DFT results

Within HSE06@PBE, the (110) surface of antifluorite Li2S (Fm-3m) (6.0 Å film) is found to have a calculated minimum direct band gap of 4.261 eV.